DFT results

When Cd substituting for Co (12-fold site) in Co4N (Pm-3m) (1 in 32) is calculated with r2SCAN, the electronic density of states near the Fermi level (within about 0.4 eV) is 0.842 states/eV per atom, the spin polarisation near the Fermi level is -78.07 % and the largest local magnetic moment (spin contribution) is 2.147 Bohr magnetons.
We ran PBEsol on a N dopant on an O site (next to 2 Zr) in trigonal Ba3Zr2TaO9 (P-3m1) (substituted fraction x = 1/18) and found that its electronic density of states near the Fermi level (within about 0.4 eV) is 0.143 states/eV per atom.
When a neutral Co vacancy defect (6-fold site) in tetragonal Co5NiSe8 (I-4m2) (28-atom host supercell) is calculated with r2SCAN, the electronic density of states near the Fermi level (within about 0.4 eV) is 0.599 states/eV per atom.
When YRu2GeC (Cmcm) is calculated with AM05, the electronic density of states near the Fermi level (within about 0.4 eV) is 0.625 states/eV per atom.
When CaAu2Si2 (I4/mmm) is calculated with HSE06, the electronic density of states near the Fermi level (within about 0.4 eV) is 0.238 states/eV per atom.
We ran PBEsol+SOC on cubic PoSe3 (Im-3m) and found that its electronic density of states near the Fermi level (within about 0.4 eV) is 0.579 states/eV per atom.
We ran HSE06 on a Ni dopant on an Al site in monoclinic Au5Ag5Al2 (C2/m) (substituted fraction x = 1/6) and found that its electronic density of states near the Fermi level (within about 0.4 eV) is 0.247 states/eV per atom.
We ran HSEsol on Pt substituting for Rh in Ba2RuRhGe2 (P-4m2) (1 in 4) and found that its electronic density of states near the Fermi level (within about 0.4 eV) is 0.494 states/eV per atom.
We ran PBEsol on hexagonal Ru2B3 (P6_3/mmc) and found that its electronic density of states near the Fermi level (within about 0.4 eV) is 0.208 states/eV per atom.
We ran vdW-DF-cx on a Ge dopant on a Si site (site 1 of 3) in tetragonal La2Pt3AgSi4 (P-4m2) (25% Ge substitution) and found that its electronic density of states near the Fermi level (within about 0.4 eV) is 0.455 states/eV per atom.
When monoclinic Hf4Ti4Al15Ga (Cm) (dopants far apart) is calculated with SG4, the electronic density of states near the Fermi level (within about 0.4 eV) is 0.433 states/eV per atom.
We ran HSE06 on Ti2NiZn5 (I4/mmm) and found that its electronic density of states near the Fermi level (within about 0.4 eV) is 0.494 states/eV per atom.
We ran HSE06 on monoclinic La6Au3Cd2Cu10Sn9 (P2) (dopants far apart) and found that its electronic density of states near the Fermi level (within about 0.4 eV) is 0.354 states/eV per atom.
We ran LDA on Ag substituting for Pt (next to 12 Pt) in Pt7Pd (Fm-3m) (1 in 28) and found that its electronic density of states near the Fermi level (within about 0.4 eV) is 1.533 states/eV per atom.
When a neutral H interstitial in VCuAl (I4mm) (27-atom cell) is calculated with r2SCAN, the electronic density of states near the Fermi level (within about 0.4 eV) is 0.494 states/eV per atom.
We ran r²SCAN+D3(BJ) on a Br dopant on a Se site (site 1 of 6) in monoclinic TaWSSe3 (Cm) (substituted fraction x = 1/12) and found that its electronic density of states near the Fermi level (within about 0.4 eV) is 0.230 states/eV per atom.